Calculated properties

At the r2SCAN+rVV10 level, the reaction Si2H6(g) → SiH3* + SiH3* (dissociative adsorption) at the two atoms of one dimer (bare As and bare As) on clean InAs(001)-(2×4)β2 (top-layer dimer, 2.96 nm² cell) shows a shorter of the two new Si-As bond distances in the product of 2.34 Å and a d(Si–As) in the product (longer of the two new bonds) of 2.37 Å.